Simulation summary

Ta5MoSi4 in P4/m, no. 83 by PBEsol → DOS within ~0.2 eV of EF 0.578 states/eV per atom
PbZrS3 in Pm-3m, no. 221 by HSE06 → heat of formation -1.0 eV/atom
chromia in Immm, no. 71, magnetic ordering: 120° spiral by r2SCAN → net magnetization 0.0 Bohr magnetons per atom
NaLiB2C2 in P-6m2, no. 187, +2% uniaxial deformation along [0001] by r2SCAN → calculated band gap Eg 1.1 eV
Sc3Cu2Cd in P4/mmm, no. 123 by HSE06 (remark: without LO-TO splitting) → highest optical phonon frequency at Γ 237 1/cm
SnSiO4 in P321, no. 150 by HSE06 → energy relative to the P63 ordering 8.478 meV per atom
LuIn3C3 in P63/mmc by r2SCAN → me* 0.08 m₀
YPt2Sn in P63/mmc, no. 194, -3% uniaxial deformation along [1-100] by r2SCAN → average transverse strain 1.137 %